Computed values

- HfZrO4 (P21), interstitial Pt, an ordered alloy: HSE06 hybrid DFT (remark: the guest may have taken a host atom's site) distance from the Pt atom to its nearest neighbour, Hf (charge -2) 2.43 Å, distance from the Pt atom to its nearest neighbour, Hf (charge -4) 2.40 Å